compound & symmetry & case & theory & remark & result \\
\hline
monoclinic hafnium oxide & - & O vacancy paired with Zr replacing Hf (VO–ZrHf), 3-fold Hf-coordinated O site, mean distance 2.08 Å, total magnetic moment 1 μB for q = +1 and 0 μB for q = 0, metastable configuration for q = 0 & DD-r2SCAN & such values missed their lab check & vertical emission energy if radiative (electron capture at charge +1) 0.98 eV; vertical photoionization energy (electron release from charge 0) 3.03 eV \\
ordered PbZr₀.₅Ti₀.₅O₃ & R3m & interstitial F atom (Fᵢ) & DD-RSH-CAM & - & distance from the F atom to its nearest neighbour, Ti (charge -1) 2.15 Å \\
the reaction IrF6* + Si* → IrF5* + SiF* on Si-terminated IrSi(011) (axes b < a < c) & - & - & optB88-vdW//rev-vdW-DF2 & the same calculation in rev-vdW-DF2 missed its lab check; the path may rise further; only an estimate, as no saddle converged; further bonds break past the saddle & activation barrier from the separately adsorbed reactants 0.33 eV \\
the gas-phase dissociative ionization e⁻ + SbHF → SbF⁺ + H + 2 e⁻ & - & - & r2SCAN-D4//ωB97X-D3(BJ) & not checked against measurements & thermochemical threshold energy at 0 K 11.27 eV \\
reaction WCl(OH)(g) + e⁻ → WCl(g) + OH⁺(g) + 2e⁻ & - & - & B2GP-PLYP-D3(BJ)//ωB97X-D3(BJ) & not checked against measurements; a ground state's spin is unsure & thermochemical threshold energy at 0 K 18.20 eV \\
gas-phase reaction La(allyl)3 → La(allyl)2 + allyl & - & - & r2SCAN-D4//PBE0-D3(BJ) & not checked against measurements & bond dissociation enthalpy at 298 K 267.5 kJ/mol \\
amorphous Al2O3 on amorphous In3GaZn2O8 & - & O vacancy with added 2 H (charge +4; 0.3 Å into the amorphous In3GaZn2O8 from the interface; nearest its centre are O at 2.0 Å, In at 2.2 Å and O at 2.3 Å) in a stack & PBEsol on HSE06 geometries & atoms' shifts narrowly missed their lab check; one small model of the interface; includes a wider rearrangement of the stack; the passivant doesn't stay bonded at the defect; a lower structure may be missing & initial-state O 1s binding-energy shift caused by the defect (one atom 4.4 Å from the defect's centre) 0.55 eV; initial-state O 1s binding-energy shift caused by the defect (one atom 4.5 Å from the defect's centre) 0.56 eV; initial-state Al 2p binding-energy shift caused by the defect (one atom 4.6 Å from the defect's centre) 0.15 eV; initial-state Zn 2p binding-energy shift caused by the defect (one atom 4.7 Å from the defect's centre) 0.21 eV; initial-state O 1s binding-energy shift caused by the defect (one atom 5.0 Å from the defect's centre, the lower in value of 2 sorts there) 0.25 eV; initial-state O 1s binding-energy shift caused by the defect (one atom 5.0 Å from the defect's centre, the higher in value of 2 sorts there) 0.41 eV \\
W(110) (clean surface) & - & reaction [C2H6N]* + HfI4 → I* + [C2H6N]HfI3 at a full inhibitor layer of bis(dimethylamino)dimethylsilane (bound by SiMe2(NMe2)2 → SiC4H12N* + C2H6N*; 1.3 per nm²), 1.48 nm² slab cell, gas phase at 10 Pa & transition-state theory on optB88-vdW//r2SCAN+rVV10 & not checked against measurements; with estimated vibrations & Arrhenius activation energy of desorption of the gaseous product (250 °C) 0.84 eV; log10 of the rate constant of desorption of the gaseous product in s⁻¹ (250 °C) 11.1 \\
WP2 & C2/m & r2SCAN structure, axes b < c < a & PBEsol + Boltzmann transport with a constant mean free path & the same calculation in r2SCAN missed its lab check; a component's sign depends on the scattering that is assumed; so anisotropic that a polycrystal's value can lie far from the mean & ordinary weak-field Hall coefficient at 295 K (negative if electron-like) (averaged over directions) -2.73 ×10⁻¹⁰ m³/C \\
pseudomorphic Ti overlayer on Ta(100) & - & 3 atomic layers & r2SCAN+rVV10 & - & work function 3.40 eV; shortest distance from the first layer to substrate Ta 2.84 Å; magnitude of the top layer's Hirshfeld spin moment per atom 0.48 μB; top layer's d-band centre relative to the Fermi level 1.06 eV \\
unsupported 8-cation-layer slab model of the rutile (P42/mnm) SnO₂ (001) surface & - & no adsorbates & r2SCAN on r2SCAN+rVV10 geometries & not checked against measurements & surface energy (mean of both faces) 2.13 J/m²; energy relative to the bulk rutile (P42/mnm) phase 748.9 meV per cation; magnitude of the difference between its faces' vacuum levels 0.00 eV \\
amorphous InGaZnO_x (In/Ga/Zn molar ratio 1/1/2) & - & O atom (neighbours Ga at 1.84 Å (which has 5 O), Zn at 1.96 Å (4 O), In at 2.09 Å (6 O)), sample 1, generated by quenching, no defect introduced, smeared by 1 eV, energy axis anchored to the peak position measured for ZnO & r2SCAN with a full core hole & such values missed their lab check; a learned potential made the glass & onset of the O K-edge absorption (where the cross-section reaches 0.25 Mb) 532.32 eV; centroid of the O K-edge absorption (over 528 to 548 eV) 538.24 eV; peak energy of the O K-edge absorption (1st of 2 peaks) 534.4 eV; peak energy of the O K-edge absorption (2nd of 2 peaks) 537.9 eV \\
unsupported 4-cation-layer slab model of the rutile (P42/mnm) GeO₂ (110) surface & - & 2×1 supercell, 2 H₂O adsorbed on each surface per 36 Å² cell & r2SCAN+rVV10 & not checked against measurements & surface stress along the cell's 5.75 Å edge (positive if tensile) -0.21 N/m; surface stress perpendicular to the cell's 5.75 Å edge (positive if tensile) 1.75 N/m; magnitude of the shear surface stress along the cell's 5.75 Å edge 0.09 N/m \\
barium & Fm3̄m & - & RPBE + Boltzmann transport with electron-phonon scattering & the lattice has imaginary phonons at 295 K in one or more functionals & phonon-limited resistivity at 295 K 62.8 μΩ cm; electron mean free path at 295 K, as ρλ over the phonon-limited resistivity 5.62 nm \\
4H-silicon carbide & - & Si vacancy paired with O replacing C (VSi–OC), hexagonal C site plus cubic (k) Si site, M(q = +1) = 1 μ_B, M(q = 0) = 2 μ_B & DD-r2SCAN & may be a broken-symmetry spin state & mass-weighted displacement ΔQ between the charge states (+1/0) 0.71 amu^½ Å; largest displacement of an atom between the charge states (+1/0) 0.08 Å \\
Cl abstraction from Cp2ScCl* by Al(CH₃)₂Cl* yielding Cp2Sc* and Al(CH₃)₂Cl₂* on the Al/Sc termination of Al₃Sc(111) & - & - & RPBE//rev-vdW-DF2 & the path may rise further; only an estimate, as no saddle converged; further bonds break past the saddle & activation barrier from the separately adsorbed reactants 0.92 eV \\